1. Y2RhCuGa4 (Amm2): r2SCAN volume 17.8 Å³ per atom
2. LiPtI4 (P2_1/c): r2SCAN+rVV10 E_hull 53 meV/atom, E_coh per atom 2.79 eV/atom, volumetric mass density 6.29 g/cc, formation energy per atom including spin-orbit coupling -0.512 eV/atom
3. MnRu5Si4 (P4/mmm): r2SCAN log-log slope of magnetic moment versus volume 0.89, K 251 GPa
4. MnRh4CuAl2 (P4/mmm): r2SCAN modulus of rigidity 95.1 GPa, elastic modulus (E) 247 GPa, Poisson's coefficient ν 0.30, volumetric mass density 9.16 g/cc, K 205 GPa, Ranganathan–Ostoja-Starzewski anisotropy index 0.59